reaction of adsorbed Al(CH3)3 with adsorbed MoF6 to form adsorbed Al(CH3)3F and MoF5 on Mo(110)
functional: harmonic transition-state theory on rev-vdW-DF2
remark: this method missed its lab check on barriers; an adsorbed state has a lower form, perhaps behind a barrier; only an estimate, as no saddle converged
log10(kf/s⁻¹) at 200 °C, per site at unit coverages: 13.0
log10(kf/s⁻¹) at 300 °C, per site at unit coverages: 13.1
log10(kf/s⁻¹) at 400 °C, per site at unit coverages: 13.1

step in which adsorbed RhCl3 and adsorbed Zn react to give adsorbed RhCl2 and adsorbed ZnCl on Rh(111)
functional: harmonic transition-state theory on RPBE//rev-vdW-DF2
log10(kf/s⁻¹) at 200 °C, per site at unit coverages: 11.3
log10(kf/s⁻¹) at 300 °C, per site at unit coverages: 11.5
log10(kf/s⁻¹) at 400 °C, per site at unit coverages: 11.7
300 °C reverse rate constant per site at unit coverages, log10(k/s⁻¹): 6.4

reaction Ir(EtCp)(cod)* → Ir(cyclo[CCH2CH2CHCHCH2CH2CH])(EtCp)* + H* on Ir(111) precovered with 7.4 O per nm², 1.61 nm² cell, cod: 1,5-cyclooctadiene
functional: harmonic transition-state theory on RPBE//rev-vdW-DF2
remark: includes a transfer of charge that depends on the cell, and is probably overstated; may be too fast, as any rise to the separated fragments isn't counted; the reactant is unbound in this method, so this means little
log10 of the forward rate constant in s⁻¹ at 200 °C: -4.7
log10 of the forward rate constant in s⁻¹ at 300 °C: -1.6
log10 of the forward rate constant in s⁻¹ at 400 °C: 0.6

the reaction Ru(cymene)(chd)* + O* → Ru(cyclo[C(CH(CH2)(CH3))CHCHC(CH3)CHCH])(chd)* + OH* on Ru(10-15), chd: 1,3-cyclohexadiene, cymene: p-cymene
functional: harmonic transition-state theory on optB88-vdW//rev-vdW-DF2
remark: the same calculation in rev-vdW-DF2 missed its lab check on barriers; close to its periodic image, so may depend on the cell's size; the barrier may be far too high, as the path may not begin at the reactant's lowest pose
log10(kf/s⁻¹) at 200 °C, per site at unit coverages: -7.4
log10(kf/s⁻¹) at 300 °C, per site at unit coverages: -3.9
log10(kf/s⁻¹) at 400 °C, per site at unit coverages: -1.3
300 °C reverse rate constant per site at unit coverages, log10(k/s⁻¹): 0.9